[harmonic transition-state theory on r2SCAN+rVV10//rev-vdW-DF2] reaction Ni(cyclo[CCHCHCHCH])(NO)* → Ni(NO)* + cyclo[CCHCHCHCH]* on Ni/Si-terminated NiSi(010) (axes b < a < c) (remark: the same calculation in rev-vdW-DF2 missed its lab check on barriers): base-10 logarithm of the per-site reverse rate constant in s⁻¹ at 300 °C and unit coverages = 11.0
[harmonic transition-state theory on rev-vdW-DF2] conversion of surface-bound CH3CH2OH to surface-bound CH3CH2O and one H adatom on Ru(0001) with acac preadsorbed at an areal density of 2.5 nm⁻², 1.59 nm² cell, acac: acetylacetonate (remark: this method missed its lab check on clean surfaces' barriers; an adsorbed state may be short-lived; the barrier may be too high, as the path starts above the reactants' lowest state): base-10 logarithm of the per-site reverse rate constant in s⁻¹ at 300 °C and unit coverages = 2.1
[harmonic transition-state theory on RPBE//rev-vdW-DF2] the reaction SiH3CH3* → CH3* + SiH3* on Si-terminated C54-TiSi2(111) precovered with 17.6 Ti per nm², 1.36 nm² cell (remark: the program warned about an electronic state; an adsorbed state may be short-lived; the barrier may be far too high, as the path may not begin at the reactant's lowest pose; the path may rise further; only an estimate, as no saddle converged; further bonds break past the saddle): base-10 logarithm of the per-site reverse rate constant in s⁻¹ at 300 °C and unit coverages = -4.0
[harmonic transition-state theory on RPBE//rev-vdW-DF2] dissociation of adsorbed BBr2 into adsorbed BBr and Br on Mo(110) (remark: no saddle, as the path falls straight to the products; a reactant or product has no intact minimum): base-10 logarithm of the per-site reverse rate constant in s⁻¹ at 300 °C and unit coverages = 0.8
[harmonic transition-state theory on optB88-vdW//rev-vdW-DF2] the reaction MoBr3* → MoBr2* + Br* on Si-terminated Mo3Si(110) precovered with 17.7 Si per nm², 1.35 nm² cell (remark: the same calculation in rev-vdW-DF2 missed its lab check on clean surfaces' barriers; the surface itself rearranges; the search may have missed a lower arrangement of the layer): base-10 logarithm of the per-site reverse rate constant in s⁻¹ at 300 °C and unit coverages = 9.5
[harmonic transition-state theory on r2SCAN+rVV10//rev-vdW-DF2] reaction AlH2(hfac)* → AlH2* + hfac* on Al/Cu-terminated θ-CuAl2(101), hfac: hexafluoroacetylacetonate (remark: the same calculation in rev-vdW-DF2 missed its lab check on barriers; the surface itself rearranges; the saddle has no imaginary mode on a rigid slab; the barrier may be too low, as DFT didn't follow the whole path; DFT didn't follow the whole path): base-10 logarithm of the per-site reverse rate constant in s⁻¹ at 300 °C and unit coverages = 5.7
[harmonic transition-state theory on rev-vdW-DF2] reaction Zr(Cp)* + H* → Zr* + CpH* on Al-terminated D023-ZrAl3(110) (remark: this method missed its lab check on barriers; only an estimate, as no saddle converged): base-10 logarithm of the per-site reverse rate constant in s⁻¹ at 300 °C and unit coverages = 2.3
[harmonic transition-state theory on RPBE//rev-vdW-DF2] reaction SiH3Cl* → SiH2Cl* + H* on Si-terminated PtSi(011) (axes b < a < c) precovered with 15.8 Si per nm², 1.58 nm² cell (remark: the surface itself rearranges; the layer rearranges into a lower form than its reference; an adsorbed state may be short-lived; the search may have missed a lower arrangement of the layer): base-10 logarithm of the per-site reverse rate constant in s⁻¹ at 300 °C and unit coverages = -1.2
[harmonic transition-state theory on optB88-vdW//rev-vdW-DF2] the reaction Rh(acac)(cod)* + O* → Rh(cyclo[CCH2CH2CHCHCH2CH2CH])(acac)* + OH* on Rh(211), acac: acetylacetonate, cod: 1,5-cyclooctadiene (remark: the same calculation in rev-vdW-DF2 missed its lab check on barriers; an adsorbate's ring lies on the surface, and has nearly left its metal): base-10 logarithm of the per-site reverse rate constant in s⁻¹ at 300 °C and unit coverages = -1.5
[harmonic transition-state theory on r2SCAN+rVV10//rev-vdW-DF2] reaction Ir(MeCp)(chd)* → Ir(chd)* + (MeCp)* on Ir(111) precovered with 5.6 CO per nm², 1.61 nm² cell, chd: 1,3-cyclohexadiene (remark: the same calculation in rev-vdW-DF2 missed its lab check on clean surfaces' barriers; DFT didn't follow the whole path): base-10 logarithm of the per-site reverse rate constant in s⁻¹ at 300 °C and unit coverages = -20.2
[harmonic transition-state theory on optB88-vdW//rev-vdW-DF2] reaction HfCpCl3* → Hf(cyclo[CCHCHCHCH])Cl3* + H* on Si-terminated HfSi(210) (axes b < c < a) (remark: the same calculation in rev-vdW-DF2 missed its lab check on barriers; an adsorbate's ring lies on the surface, and has nearly left its metal; the barrier may be too low, as DFT didn't follow the whole path): base-10 logarithm of the per-site reverse rate constant in s⁻¹ at 300 °C and unit coverages = 6.4
[harmonic transition-state theory on r2SCAN+rVV10//rev-vdW-DF2] reaction SiH3CH3* → CH3* + SiH3* on Si-terminated tetragonal MoSi2(112) precovered with 4.0 N(CH3)2 per nm², 1.24 nm² cell (remark: the same calculation in rev-vdW-DF2 missed its lab check on clean surfaces' barriers; an adsorbed state may be short-lived; the barrier may be too low, as DFT didn't follow the whole path): base-10 logarithm of the per-site reverse rate constant in s⁻¹ at 300 °C and unit coverages = -4.5
[harmonic transition-state theory on r2SCAN+rVV10//rev-vdW-DF2] reaction Ni(tmeda)(CH3)Cl* + H* → Ni(tmeda)Cl* + CH4* on Al-terminated Ni2Al3(10-11), tmeda: tetramethylethylenediamine (remark: the same calculation in rev-vdW-DF2 missed its lab check on barriers; the barrier may be far too high, as the path may not begin at the reactant's lowest pose; only an estimate, as no saddle converged; further bonds break past the saddle): base-10 logarithm of the per-site reverse rate constant in s⁻¹ at 300 °C and unit coverages = -14.4
[harmonic transition-state theory on optB88-vdW//rev-vdW-DF2] reaction Ru(C6H6)(chd)* → Ru(cyclo[CCHCHCHCHCH])(chd)* + H* on Al/Ru-terminated RuAl(110), chd: 1,3-cyclohexadiene (remark: the same calculation in rev-vdW-DF2 missed its lab check on barriers; an adsorbate's ring lies on the surface, and has nearly left its metal): base-10 logarithm of the per-site reverse rate constant in s⁻¹ at 300 °C and unit coverages = -9.3
[harmonic transition-state theory on r2SCAN+rVV10//rev-vdW-DF2] reaction SiH4* + Cl* → SiH3* + HCl* on Ru/Si-terminated CsCl-type RuSi(110) precovered with 7.2 Cl per nm², 0.97 nm² cell (remark: the same calculation in rev-vdW-DF2 missed its lab check on clean surfaces' barriers; an adsorbed state may be short-lived; the surface itself rearranges; the layer rearranges into a higher form than its reference, and a lower one may exist): base-10 logarithm of the per-site reverse rate constant in s⁻¹ at 300 °C and unit coverages = 5.9
[harmonic transition-state theory on optB88-vdW//rev-vdW-DF2] Langmuir–Hinshelwood step HI* + O* → OH* + I* on Si/Ti-terminated Ti5Si3(0001) (remark: the same calculation in rev-vdW-DF2 missed its lab check on barriers; the program warned about an electronic state; the barrier may be far too high, as the path may not begin at the reactant's lowest pose): base-10 logarithm of the per-site reverse rate constant in s⁻¹ at 300 °C and unit coverages = 0.0